First-principles data

(310)-oriented Y5GaS4 surface (space group I4/m)
functional: r²SCAN
ΔE_ads of undissociated NH3 at the r²SCAN level: -0.91 eV